Computed values

1. WMo3S8 (space group P-6m2): rVV10 lowest optical phonon at the zone centre (negative if imaginary) 18.48 cm⁻¹